DFT results

Formula & Symmetry & Method & Reflectance dip wavelength [nm] & dip reflectivity R_dip [%] \\
\hline
Ba₂Zn₃GaGe₄ & P4̄m2 & r2SCAN & 730 & 50 \\
Zr₃NiIrPdAl₃ & P6̄ & r2SCAN & 650 & 54 \\
SrNiGa₆ & P4/mmm & r2SCAN & 720 & 50 \\
Ti3CrIr2 & P4/mmm & r2SCAN & 400 & 51 \\
KScCu₂P₂ & P3̄m1 & r2SCAN & 480 & 34 \\
Y₂ScMgC & P4/mmm & r2SCAN & 720 & 40 \\
TmCr2Si2 & I4/mmm & r2SCAN & 460 & 40 \\
Sr5PdAu2 & I4/mcm & r2SCAN & 400 & 35 \\